CaP4 in P2_1/c, no. 14 by r2SCAN meta-GGA => ρ 2.35 g cm⁻³, energy relative to competing phases 12 meV atom⁻¹, cohesive energy per atom 3.72 eV per atom
Cd2ZnGaSi2As5S in P1, (100) surface by r2SCAN meta-GGA => surface formation energy 0.70 J/m²
Ca4CoHf5Ti5TaO28 in P1, no. 1 by r2SCAN+rVV10 => compression modulus 174 GPa
VSbO3 in Pnma, no. 62 by HSE06, on the structure from r2SCAN+U => ε_∞ 6.35
Ni2Cr2Ge2O9 in P-3c1, (01-12) surface by r2SCAN meta-GGA => surface formation energy 1.47 J/m²
CaCu2O2 in I4_1/amd, no. 141 by r2SCAN meta-GGA => formation energy -1.54 eV per atom
silver(I) arsenate in P-43n, no. 218 by self-consistent phonons (a learned potential corrected by r2SCAN, on DFT's structure as the potential relaxed it when warm) => vibrational anharmonicity σ at 600 K calculated by SCPH with an r2SCAN-corrected machine-learning force field 0.39
K2HfReO6(211) surface in Fm-3m, no. 225 by r2SCAN+rVV10 => surface formation energy 1.55 J/m²
TiV3C4 in R-3m, no. 166 by r2SCAN meta-GGA => compression modulus 307 GPa
Ga3AlAs4 in I-42m by DD-r2SCANH with spin-orbit coupling => calculated band gap E_g 1.77 eV [experiment: Ga0.75Al0.25As (alloy, F-43m): band gap 1.81 eV (film, 300 K, direct, reflectivity)]
Ta3W4B2 in Cmmm, spin-orbit: if heavy by Ziman's formula (on r2SCAN's electron-phonon coupling, with PBEsol's spin-orbit correction) => phonon-limited TCR at 300 K (r2SCAN, including any SOC correction) 0.390 % per K
Sr3Bi2O in Cmcm, no. 63 by r2SCAN's bands fitted to HSE06's (with spin-orbit coupling) => HSE06+SOC band gap of the bands used (negative for band overlap) -2.44 eV
RbBiF4 in Ama2 by a switching path (energies and Berry phases in r2SCAN) => theoretical polarization switching field 14.8 MV/cm
ScGe3Te6(0001) surface in P312, no. 149 by r2SCAN meta-GGA => work function φ 5.28 eV
lithium metavanadate in P2_1/c, no. 14 by r2SCAN meta-GGA => ρ 2.98 g cm⁻³, energy relative to competing phases -5 meV atom⁻¹, cohesive energy per atom 5.48 eV per atom [experiment: LiVO3 (C2/c): density 3.005 g/cm³ (single crystal, Archimedes)]
ordered In0.25Al0.75As in Pmn2_1, no. 31 by MPB, on r2SCAN+rVV10 with the gap of HSE06 => short-wavelength limit of anomalous group-velocity dispersion in a waveguide 711 nm